## MnPd₃Au₄ in Immm, no. 71
MACE-MPA-0 (machine-learned potential) results
formation energy: -0.17 eV/atom

## Gd₂Au₂In in P4/mbm, no. 127
PET-OMat-S (machine-learned potential) results
formation energy: -0.80 eV/atom

## CoNi2InSb in P-6m2
MACE-MPA-0 (machine-learned potential) results
formation energy: -0.08 eV/atom

## HfAlS₂ in R-3m, no. 166
HSE06 results
remark: doubtful: it includes the strain energy of another functional's geometry
formation energy: -1.04 eV/atom